Simulation summary

SrMoO4 (001) [I41/a] covered by PrCd (100) [Pm-3m] was studied in r2SCAN+rVV10 (remark: this method failed a lab check: work of separation), where its work of separation equals 1.72 J/m².
Ni(111) on Sr-ended SrHfO3(010) (orthorhombic perovskite structure) was studied in r2SCAN+rVV10 (remark: this method failed a lab check: a work of adhesion's change between two substrates), where its work of separation equals 1.27 J/m², its work of adhesion (at most twice the metal's surface energy) equals 1.27 J/m² and its contact angle equals 119 degrees.
Within r2SCAN+rVV10, Ag (111)/TaB (101) (CrB structure) is found to have a work of separation of 2.41 J/m², a work of adhesion (at most twice the metal's surface energy) of 2.41 J/m², a contact angle of 19 degrees and a spacing of 2.06 Å.
LaZn (110) [Pm-3m] covered by NbC (100) [Fm-3m] was studied in r2SCAN+rVV10, where its work of separation equals 2.22 J/m², its shortest distance across equals 2.08 Å and its contact potential equals 0.61 eV.
Within r2SCAN+rVV10, AlInAs2 (112) [P-4m2] [zincblende (110)] covered by Lu2O3 (110) [Ia-3] is found to have a work of separation of 0.85 J/m², a shortest distance across of 1.78 Å and an interface dipole of -1.59 eV.
CdTe (100) [F-43m] covered by NiSi (011) [Pnma] was studied in r2SCAN+rVV10 (remark: this method failed a lab check: work of separation), where its work of separation equals 1.16 J/m².
Pm-3m ZrIr3(111) on P-3m1 HfS2(0001) was studied in r2SCAN+rVV10 (remark: this method failed a lab check: work of separation), where its work of separation equals 1.48 J/m².
Within r2SCAN+rVV10, P-4m2 Ga2AsP(100) [zincblende (110)] on F-43m BAs(110) is found to have a work of separation of 1.33 J/m², a shortest distance across of 1.98 Å and an interface dipole of -0.47 eV.
Ni(111) on TiO2(101) (rutile structure) was studied in r2SCAN+rVV10 (remark: this method failed a lab check: a work of adhesion's change between two substrates), where its work of separation equals 1.41 J/m², its work of adhesion (at most twice the metal's surface energy) equals 1.41 J/m² and its contact angle equals 115 degrees. In experiments on Ni on TiO2, the work of adhesion is 1.76 J/m² (liquid metal, sessile drop).
KErTe2 (10-11) [R-3m] covered by Cu2CdGeTe4 (110) [I-42m] was studied in r2SCAN+rVV10, where its work of separation equals 0.60 J/m², its shortest distance across equals 2.49 Å and its interface dipole equals 1.27 eV.
Within r2SCAN+rVV10, Ni (001)/TaN-ended TaN (0001) (ε-TaN structure) is found to have a work of separation of 3.11 J/m², a work of adhesion (at most twice the metal's surface energy) of 3.11 J/m², a contact angle of 86 degrees and a spacing of 1.87 Å.
Within r2SCAN+rVV10, I4/mmm MoSi2(001) on Pmn21 Te2SO7(010) (remark: this method failed a lab check: work of separation) is found to have a work of separation of 0.21 J/m².